Calculated properties

r2SCAN gives orthorhombic Y5Mg13Cu5 [Cmcm, #63] a volume of 21.8 Å³/atom.